Computed values

DFT (r2SCAN) predicts that the (100) surface of BaZnAl₃ [I4̄m2, tetragonal] (d_slab = 11.2 Å) has a workfunction of 3.48 eV.

hybrid DFT (HSE06) gives the (110) surface of ScIrCoSn [F4̄3m, cubic] (d_slab = 4.4 Å) a workfunction of 3.57 eV.

DFT (r2SCAN) predicts that the (100) surface of AgCu₃ [P4/nmm, tetragonal] (d_slab = 8.2 Å) has a workfunction of 4.35 eV.

hybrid DFT (HSE06) predicts that a (100)-oriented slab of Ir₄Al (approx. thickness: 9 Å, orientation: {310} (parent cubic basis), substitution: Cu for outermost Ir) has a workfunction of 4.76 eV.

DFT-PBEsol gives the (110) surface of La₅NS₄ [I4/mmm, tetragonal] (d_slab = 11.5 Å) a workfunction of 2.12 eV.

DFT-PBEsol predicts that the (010) surface of Pd2NiTe2 [Ibam] (16.9 Å film) has a workfunction of 4.52 eV.

DFT (r2SCAN) gives the (112̄0) surface of Nb₄B₂SnAs [P6̄m2, hexagonal] (d_slab = 8.3 Å) a workfunction of 3.92 eV.

DFT (LDA) gives the (010) surface of Zr₂ZnSi [Amm2, orthorhombic] (d_slab = 3.8 Å) a workfunction of 3.97 eV.

DFT (r2SCAN) gives the (100) surface of scandium digermanide [Cmcm, orthorhombic] (d_slab = 7.7 Å) a workfunction of 3.19 eV.

DFT (r2SCAN) predicts that a neutral Te-on-In antisite (Te(In)) (6-fold site) in a sheet of BiIn₃Te₆ (40-atom simulation cell) (remark: doubtful) has a workfunction of 4.25 eV.

r2SCAN+SOC gives the (001) surface of MoAl [Fd3̄m, cubic] (d_slab = 4.6 Å) a workfunction of 3.98 eV.

hybrid DFT (HSE06) predicts that the (100) surface of SnGe₇C₂ [I4̄m2, tetragonal] (d_slab = 7.4 Å) has a workfunction of 4.64 eV.